| formula | space group | functional | E_f [eV per atom] |
|---|---|---|---|
| magnesium iridium phosphide (Mg₃Ir₂P₂) | #71 | r²SCAN | -0.57 |
| vanadium nitride (V₃N₂) | #167 | r²SCAN | -1.15 |